First-principles data

## monoclinic HfO2 (space group P21/c), In on Hf's site next to N on O's site, charge +3, spin 1/2, on the O site with 3 Hf at a mean 2.08 Å, about C1 symmetry, nucleus: Hf with 7 O at 2.02 to 2.24 Å and 1 N at 2.58 Å, 2.58 Å from the atom with the most spin
r²SCAN on HSE06 geometries results
remark: the isotropic part lacks core polarization
¹⁷⁷Hf Fermi contact hyperfine interaction: 15.9 MHz
¹⁷⁷Hf dipolar HFC A_dip (A∥ = A_iso + 2A_dip): 1.03 MHz